{"formula": "Ba4SnSb", "sg": "I41/amd", "xc": "r2SCAN+rVV10, for the best-conducting or the mean polarisation", "photon energy for an interband contribution of 1 to the imaginary permittivity (light polarized along the best-conducting direction or polarization-averaged) [eV]": 0.90, "lowest plasmon energy (best-conducting or mean polarization) [eV]": 0.59}
{"formula": "Hf3Zr2Si4", "sg": "P21/c", "case": "(102) surface", "xc": "DFT (r2SCAN)", "surface energy [J/m^2]": 2.05}
{"formula": "NTlZr2 (10-11)", "sg": "P6_3/mmc", "xc": "DFT (r2SCAN)", "vacuum work function [eV]": 3.77}
{"formula": "Ga2SiTe", "sg": "I-42d", "xc": "AMSET without the carriers' screening of phonons (r2SCAN's bands fitted to HSE06's, with spin-orbit coupling)", "n-type Seebeck coefficient S (10¹⁹ cm⁻³, 600 K, AMSET) [μV K⁻¹]": -445, "electron POP scattering rate at 600 K (undoped crystal) [per ps]": 34.3}